compound; system; theory; remark; log10 of the net turnover frequency in s⁻¹ at 150 °C, neglecting competing reactions; log10 of the net turnover frequency in s⁻¹ at 250 °C, neglecting competing reactions; log10 of the net turnover frequency in s⁻¹ at 350 °C, neglecting competing reactions
amorphous HfO2 with 6.7 F per nm²; "reaction [C4H9S]* + Ru(tmm)(CO)3 → [C4H9S]Ru(tmm)(CO)2* + CO (Ru(tmm)(CO)3 = tricarbonyl(trimethylenemethane)ruthenium) at a full inhibitor layer of butanethiol (bound by BuSH + F* → C4H9S* + HF; 4.2 per nm²), 1.19 nm² cell, gas at 10 Pa"; transition-state theory on optB88-vdW//r2SCAN+rVV10; "not checked against measurements; an unconfirmed saddle; one patch of a glass that a learned potential made; the slab has a lower form; with estimated vibrations"; -17.9; -14.7; -12.5